Computed values

## LiCoGa2 [Fm-3m, #225]
GGA-PBE results
energy of formation: -0.29 eV per atom

## Ba3ZnON2 [P4/mmm, #123]
HSE results
energy of formation: -1.02 eV per atom